[HSE06] rhombohedral LaScSbTe (R3m, No. 160), on the lattice of LaYSbTe: density of states within about 0.2 eV of the Fermi level = 0.421 states/eV per atom, mean Fermi velocity = 5.965 10⁵ m/s
[rMS-RPBEl] tetragonal Ag5Cu3 (P4/mmm, No. 123), -0.75% uniaxial strain along [110]: density of states within about 0.2 eV of the Fermi level = 0.273 states/eV per atom
[PBEsol] orthorhombic InAl3N3P (Amm2, No. 38): density of states within about 0.2 eV of the Fermi level = 0.117 states/eV per atom
[HSE06] Al4NP2Sb (P3m1): density of states within about 0.2 eV of the Fermi level = 0.073 states/eV per atom, elastic constant C11 = 94.95 GPa, elastic constant C12 = 95.71 GPa, elastic constant C13 = 57.12 GPa, elastic constant C33 = 181.0 GPa, elastic constant C44 = 35.16 GPa
[PBEsol] tetragonal SrCuSi (P4/nmm, No. 129), on the lattice of SrIrSi: density of states within about 0.2 eV of the Fermi level = 0.484 states/eV per atom, Drude plasma energy (mean over directions) = 3.647 eV, Drude plasma energy (in the basal plane) = 4.058 eV, Drude plasma energy (along c) = 2.643 eV, resistivity times mean free path, ρλ (mean over directions) = 18.52 10⁻¹⁶ Ω m², resistivity times mean free path, ρλ (in the basal plane) = 15.14 10⁻¹⁶ Ω m²
[mBEEF] tetragonal tungsten digermanide (I4/mmm, No. 139): density of states within about 0.2 eV of the Fermi level = 0.222 states/eV per atom, mean Fermi velocity = 4.554 10⁵ m/s
[r2SCAN] Zr6Si2P (P-62m), on the lattice of Zr6Al2P: density of states within about 0.2 eV of the Fermi level = 0.365 states/eV per atom
[LDA] LiRhAl2 (Fm-3m): density of states within about 0.2 eV of the Fermi level = 0.362 states/eV per atom, mean Fermi velocity = 8.266 10⁵ m/s
[HSE06] AlB2-type niobium diboride, +1.2% shear strain between [11-20] and [0001]: density of states within about 0.2 eV of the Fermi level = 0.282 states/eV per atom, mean Fermi velocity = 9.848 10⁵ m/s, energy relative to the unstrained cell = 0.878 meV/atom, shear stress = 2.754 GPa
[vdW-DF3-opt2] tetragonal RuIr3 (I4/mmm, No. 139): density of states within about 0.2 eV of the Fermi level = 0.959 states/eV per atom, mean Fermi velocity = 6.374 10⁵ m/s
[r2SCAN+D3(BJ)-ATM] cubic MgPd2Ag (Fm-3m, No. 225): density of states within about 0.2 eV of the Fermi level = 0.191 states/eV per atom, mean Fermi velocity = 10.02 10⁵ m/s, Drude plasma energy (mean over directions) = 5.940 eV, resistivity times mean free path, ρλ (mean over directions) = 16.04 10⁻¹⁶ Ω m²
[rMGGAC] tetragonal Ni2Al3 (I4/mmm, No. 139): density of states within about 0.2 eV of the Fermi level = 0.278 states/eV per atom
[PBEsol] cubic Pt6Al2B (Fm-3m, No. 225): density of states within about 0.2 eV of the Fermi level = 0.465 states/eV per atom
[HSE06] cubic Y2CuAu (Fm-3m, No. 225): density of states within about 0.2 eV of the Fermi level = 0.409 states/eV per atom, mean Fermi velocity = 6.237 10⁵ m/s
[rev-vdW-DF2] Ti2InC MAX phase, +2.4% biaxial strain in the (10-10) plane: density of states within about 0.2 eV of the Fermi level = 0.337 states/eV per atom
[LAK] tetragonal SrPdAl3 (I4mm, No. 107), +3.38% shear strain between [001] and [110]: density of states within about 0.2 eV of the Fermi level = 0.406 states/eV per atom
[PBEsol] rhombohedral BaRhAg2 (R3m, No. 160): density of states within about 0.2 eV of the Fermi level = 0.469 states/eV per atom, mean Fermi velocity = 5.746 10⁵ m/s, shear modulus (Hill average) = 18.64 GPa, Young's modulus (Hill average) = 49.94 GPa, elastic constant C11 = 126.5 GPa, elastic constant C12 = 44.65 GPa
[HSE06] tetragonal ScZrInGa (P4mm, No. 99): density of states within about 0.2 eV of the Fermi level = 0.660 states/eV per atom
[PBEsol] hexagonal TaCu2 (P6/mmm, No. 191): density of states within about 0.2 eV of the Fermi level = 0.338 states/eV per atom, mean Fermi velocity = 5.274 10⁵ m/s, shear modulus (Hill average) = 89.58 GPa, Young's modulus (Hill average) = 233.1 GPa, elastic constant C11 = 348.8 GPa, elastic constant C12 = 122.9 GPa
[PBEsol] ZrTiCu (P4/nmm): density of states within about 0.2 eV of the Fermi level = 0.675 states/eV per atom, shear modulus (Hill average) = 45.99 GPa, Young's modulus (Hill average) = 122.9 GPa, elastic constant C11 = 181.6 GPa, elastic constant C12 = 74.43 GPa, elastic constant C13 = 112.6 GPa
[SG4] tetragonal Ta4CoSi (I422, No. 97), +1.6% uniaxial strain along [110], other dimensions held: density of states within about 0.2 eV of the Fermi level = 0.914 states/eV per atom, energy relative to the unstrained cell = 4.744 meV/atom, uniaxial stress, positive in tension = 6.065 GPa
[rMS-RPBEl] trigonal AuPAs (P3m1, No. 156): density of states within about 0.2 eV of the Fermi level = 0.392 states/eV per atom
[optB86b-vdW] tetragonal TiNiPd2 (P4/mmm, No. 123), at 9 GPa: density of states within about 0.2 eV of the Fermi level = 0.496 states/eV per atom, mean Fermi velocity = 2.139 10⁵ m/s
[PBEsol] monoclinic AuGeTe4 (C2/m, No. 12), -2.4% biaxial strain in the (010) plane: density of states within about 0.2 eV of the Fermi level = 0.522 states/eV per atom, energy relative to the unstrained cell = 9.319 meV/atom, mean in-plane stress, positive in tension = -2.531 GPa
[LDA+SOC] cubic Y2CuPd (Fm-3m, No. 225): density of states within about 0.2 eV of the Fermi level = 0.709 states/eV per atom, mean Fermi velocity = 5.058 10⁵ m/s
[r2SCAN] B2 PdCu: density of states within about 0.2 eV of the Fermi level = 0.839 states/eV per atom, mean Fermi velocity = 3.410 10⁵ m/s
[r2SCAN+SOC] monoclinic Ca2La4CoNi3 (Cm, No. 8), -2% biaxial strain in the (001) plane: density of states within about 0.2 eV of the Fermi level = 0.797 states/eV per atom, energy relative to the unstrained cell = 5.683 meV/atom, mean in-plane stress, positive in tension = -1.611 GPa
[BEEF-vdW] monoclinic SrAu2Sn2 (P21/m, No. 11): density of states within about 0.2 eV of the Fermi level = 0.458 states/eV per atom
[r2SCAN+SOC] Sr2P (I41/amd): density of states within about 0.2 eV of the Fermi level = 0.779 states/eV per atom
[PBEsol] PdAu2Zn2 (R-3m), -1.5% biaxial strain in the (0001) plane, other dimensions held: density of states within about 0.2 eV of the Fermi level = 0.204 states/eV per atom, energy relative to the unstrained cell = 8.605 meV/atom, mean in-plane stress, positive in tension = -6.369 GPa
[HISS+SOC] orthorhombic InAl2PAs2 (Immm, No. 71): density of states within about 0.2 eV of the Fermi level = 0.282 states/eV per atom
[r2SCAN] monoclinic VW2CN2 (C2, No. 5): density of states within about 0.2 eV of the Fermi level = 0.346 states/eV per atom